When TlSmMo2O8 in P4/nnc, No. 126 is calculated with HSE06 hybrid DFT (remark: 4f levels left out), the computed band gap is 4.56 eV.